DFT results

When the breaking of the Si-N bond by HF2⁻(aq) in SiN_x modeled as the cluster SiF3-NHSi(OH)3 (3 extra explicit H2O, [etchant] = 1 M, associative pathway) is calculated with r2SCAN-D4/SMD//B3LYP-D4 (remark: this method missed its lab check; the vibrations don't confirm a saddle), the Gibbs free energy of the first transition state (Si-F bond formation and H transfer) relative to the separated reactants at 25 °C is 11.4 kJ/mol.
When the reaction Se-Se + HF → Se-F + H-Se of one molecule with one Se-Se bond in amorphous GeSe2 (at one 2.36 Å bond picked as typical, with the attacked Se bonded to 1 Se and 1 Ge, and the leaving Se to 1 Ge and 1 Se at an angle of 98° to the bond, in the product) is calculated with r2SCAN+rVV10 (remark: a learned potential made the glass; the attacked bond doesn't fully break), the separation between the attacked Se and the departing Se is 2.66 Å, the distance between the attacked Se and the F of the molecule is 1.91 Å, the F(molecule)–H(transferred) distance is 4.88 Å and the separation between the departing selenium and the hydrogen being transferred is 1.49 Å.